Simulation summary

A C atom (in C2H5Zn; bonded to 2 H, C and Zn) of reacted ZnEt2 (split into C2H5Zn (on N) and C2H5 (on Si)) on bare β-Si3N4(10-10) (coverage 0.76 per nm²) was studied in r2SCAN ΔSCF on r2SCAN+rVV10 geometries (remark: not checked against measurements; other products may be lower), where its core-level C 1s binding-energy shift relative to C bonded to 2 H, C and Zn in gaseous ZnEt2 equals -0.46 eV, its C 1s core-level binding energy shift, initial-state term, relative to C bonded to 2 H, C and Zn in diethylzinc vapor equals 0.57 eV and its final-state (screening) part of the C 1s shift (relative to C bonded to 2 H, C and Zn in gaseous ZnEt2) equals -1.03 eV.